Computed values

hexagonal Zr2Si [P-62m, #189]
functional: LDA
electronic DOS in a window of about ±0.2 eV centered on the Fermi energy: 0.807 states/eV per atom

orthorhombic TaNbCN [Pmma, #51]
functional: HSE06
electronic DOS in a window of about ±0.2 eV centered on the Fermi energy: 0.338 states/eV per atom

cubic MnRuNiAl [F-43m, #216], +1.5% uniaxial strain along [001]
functional: r²SCAN+rVV10
electronic DOS in a window of about ±0.2 eV centered on the Fermi energy: 0.404 states/eV per atom
Fermi velocity averaged over the Fermi surface: 1.901 10⁵ m/s
spin polarisation of the electronic states near the Fermi level: 77.84 %
largest on-site spin moment: 3.473 μB
energy difference ΔE with respect to the unstrained lattice: 1.705 meV/atom
uniaxial stress (+ tensile, − compressive): 2.810 GPa

monoclinic AuInS4 [C2/m, #12]
functional: LDA
electronic DOS in a window of about ±0.2 eV centered on the Fermi energy: 0.297 states/eV per atom